Calculated properties

| compound | symmetry | functional | remark | ΔE$_f$ [eV/atom] |
|---|---|---|---|---|
| SnMg$_2$GeN$_4$ | Pmn2$_1$, #31 | PET-OMat-S (machine-learned potential) | - | -0.50 |
| Ru2GeO | R3m | RPA@r²SCAN | - | -0.11 |
| LaZr3 | P4/mmm | r²SCAN-L | doubtful: it includes the strain energy of another functional's geometry | 0.12 |
| beryllium zinc sulfide (BeZnS$_2$) | Pmn2$_1$, #31 | r²SCAN+SOC | - | -1.10 |
| CaLiSeCl | R3m, #160 | PBEsol | - | -1.69 |
| Pt-Ag-Zn compound Pt$_2$AgZn | Pmmm, #47 | HSE06 | - | -0.34 |
| strontium tin sulfide (SrSnS$_2$) | Pmc2$_1$, #26 | rev-vdW-DF2 | - | -1.48 |
| ZrLiAsO$_5$ | C2/c, #15 | HSE06 | - | -2.38 |
| MgLaNi2Bi2 | P-3m1 | SCAN | doubtful: it includes the strain energy of another functional's geometry | -0.44 |
| Ag$_2$CaSiS$_4$ | I222, #23 | PET-MAD-S 1.6+D3(BJ) (machine-learned potential) | - | -1.04 |
| Hf2GeN | P63/mmc | optB88-vdW | - | -1.26 |
| Mg-Au-Ga compound Mg$_2$AuGa$_3$ | Pmm2, #25 | WC | doubtful: it includes the strain energy of another functional's geometry | -0.26 |